## YMnGe, (001) film, about 14 Å thick (on the ordered crystal's own axes)
GGA-PBEsol results
DOS within ~0.2 eV of E<sub>F</sub>: 0.564 states/eV per atom
spin polarisation in the vicinity of the Fermi level: -51.77 %
maximum atom-resolved spin moment: 2.092 μ_B

## NbFeIrAl [F-43m], (110) surface, 6.4 Å film
GGA-PBEsol results
remark: doubtful
DOS within ~0.2 eV of E<sub>F</sub>: 0.750 states/eV per atom
spin polarisation in the vicinity of the Fermi level: -14.34 %
maximum atom-resolved spin moment: 1.583 μ_B

## BaInP [P4/nmm, no. 129]
GGA-PBEsol results
DOS within ~0.2 eV of E<sub>F</sub>: 0.282 states/eV per atom
polycrystalline shear modulus in the Voigt-Reuss-Hill approximation: 17.83 GPa
Hill-averaged Young's modulus: 45.63 GPa
C<sub>11</sub>: 60.01 GPa
C<sub>12</sub>: 32.09 GPa
C<sub>13</sub>: 9.18 GPa

## (100)-oriented Ni<sub>3</sub>Cu<sub>4</sub> surface [C2/m, no. 12], 8.2 Å film
GGA-PBEsol results
DOS within ~0.2 eV of E<sub>F</sub>: 1.026 states/eV per atom

## Nb<sub>2</sub>W<sub>2</sub>Mo [Fmm2, no. 42]
r²SCAN results
DOS within ~0.2 eV of E<sub>F</sub>: 0.528 states/eV per atom

## NiBiTe [P3m1, no. 156]
DFT-LDA results
DOS within ~0.2 eV of E<sub>F</sub>: 0.424 states/eV per atom
average Fermi velocity: 7.177 10⁵ m/s

## (001)-oriented La<sub>8</sub>Al<sub>2</sub>Ge surface [C2/m, no. 12], 13.4 Å film
GGA-PBEsol results
DOS within ~0.2 eV of E<sub>F</sub>: 1.095 states/eV per atom

## (001)-oriented Ti<sub>2</sub>NbSi<sub>6</sub> surface [C222, no. 21], 13.1 Å film
r²SCAN results
DOS within ~0.2 eV of E<sub>F</sub>: 0.518 states/eV per atom

## Nb4Ru [C2/m], (100) surface, 12.9 Å film
GGA-PBEsol results
DOS within ~0.2 eV of E<sub>F</sub>: 0.925 states/eV per atom

## Sr<sub>2</sub>Pt<sub>3</sub>Zn<sub>6</sub>, (10-10) film, about 13 Å thick (on the ordered crystal's own axes), with Pd for the outermost Pt
HSE results
DOS within ~0.2 eV of E<sub>F</sub>: 0.361 states/eV per atom

## (100)-oriented La<sub>5</sub>P<sub>4</sub>S surface [I4/mmm, no. 139], 8.4 Å film
GGA-PBEsol results
remark: doubtful
DOS within ~0.2 eV of E<sub>F</sub>: 0.347 states/eV per atom

## (001)-oriented MnAlSi surface [P4/nmm, no. 129], 17.1 Å film
r²SCAN results
DOS within ~0.2 eV of E<sub>F</sub>: 0.355 states/eV per atom
spin polarisation in the vicinity of the Fermi level: 26.40 %
maximum atom-resolved spin moment: 2.367 μ_B

## (100)-oriented LaPd<sub>4</sub>Sn<sub>2</sub> surface [P4<sub>2</sub>/mnm, no. 136], 8.0 Å film
GGA-PBEsol results
DOS within ~0.2 eV of E<sub>F</sub>: 0.515 states/eV per atom

## BaNi3P2 [C2/m], (100) surface, 6.6 Å film
r²SCAN results
DOS within ~0.2 eV of E<sub>F</sub>: 0.598 states/eV per atom

## (010)-oriented BaAg<sub>5</sub>Zn<sub>2</sub> surface [Immm, no. 71], 3.8 Å film
WC results
remark: doubtful
DOS within ~0.2 eV of E<sub>F</sub>: 0.606 states/eV per atom

## Hf3Rh2PdGaAl2 [Amm2]
TASK results
DOS within ~0.2 eV of E<sub>F</sub>: 0.377 states/eV per atom